First-principles data

Q: What does MACE-MPA-0 (machine-learned potential) give for a H_i⁰ center in TaW2Mo2C5 (P3m1) (40-atom supercell, elemental reference states)?
A: The E_form is 0.44 eV.

Q: What does WC give for an As_Ga⁰ center in zinc-blende gallium arsenide (32-atom supercell)?
A: The theoretical E_LUMO − E_HOMO is 0.143 eV.

Q: What does MACE-MPA-0 (machine-learned potential) give for SrPd2BiP (I4mm)?
A: The min. optical phonon freq. at Γ (imag. as negative) is -55.95 1/cm.

Q: What does WC give for the (100) surface of rutile TiO2 (P42/mnm) (9.2 Å film)?
A: The electron affinity (EA) is 5.27 eV.
When TiO2 (rutile, P42/mnm) is measured, the electron affinity is 3.9 eV (approximate).

Q: What does PBEsol give for a neutral Al vacancy in B2 AlRh (Pm-3m) (32-atom cell, Rh-rich)?
A: The E_form is 0.31 eV.

Q: What does r²SCAN+D3(BJ)-ATM give for a sheet of Hf2ZrSe6 (R-3) (1 ML)?
A: The VBM depth below vacuum is 5.93 eV.

Task: estimate the LDA result for the (001) facet of jervisite (NaScSi2O6) (film 5.1 angstroms in thickness) (remark: doubtful: it includes the strain energy of another functional's geometry).
Answer: specific surface energy 1.60 J/m²

Q: What does HSE06@PBE give for the (100) facet of hafnium germanate (HfGeO4) (I-4m2) (film 3.9 angstroms in thickness)?
A: The VBM depth below vacuum is 9.12 eV.

Task: estimate the r²SCAN+rVV10 result for a vanadium atom occupying a niobium lattice site in NbMoSe2Te2 (P-6m2) (25% V doping) (remark: doubtful).
Answer: DOS near EF (about ±0.4 eV) 0.316 states/eV per atom and spin polarization P close to the Fermi level -12.71 %

Q: What does PBEsol give for a (010)-oriented NbMo surface (Cmmm) (film 18.2 angstroms in thickness)?
A: The DOS near EF (about ±0.2 eV) is 0.750 states/eV per atom.

Task: estimate the PBE0@PBE result for the (0001) facet of akimotoite (magnesium metasilicate) (R-3) (film 9.1 angstroms in thickness).
Answer: theoretical Eg 6.27 eV
In the lab, bulk MgSiO3 (enstatite, Pbca) shows a band gap of 8.8 eV (300 K, normal-incidence specular reflectance).

Q: What does r2SCAN give for a (110)-oriented ordered Hf1.5Ti0.5CN surface (P4mm) (film 9.1 angstroms in thickness)?
A: The DOS near EF (about ±0.2 eV) is 0.185 states/eV per atom.

Q: What does PBEsol give for a (010)-oriented Ag3In2BiO6 surface (C2/m) (film 15.3 angstroms in thickness)?
A: The VBM depth below vacuum is 5.09 eV.

Task: estimate the PET-OMat-S (machine-learned potential) result for SiGe (Pmma).
Answer: B0 72 GPa

Task: estimate the rVV10 result for a (110)-oriented fct CoPt surface (film 3.8 angstroms in thickness).
Answer: vacuum work function 5.38 eV

Task: estimate the MS2 result for dihafnium sulfide (Hf2S) (P63/mmc).
Answer: DOS near EF (about ±0.4 eV) 0.397 states/eV per atom